Formula & Space group & Theory & Magnetic moment [μB/atom] \\
\hline
tetragonal Au2Co4MnMgN2 & #139 & HISS & 1.19 \\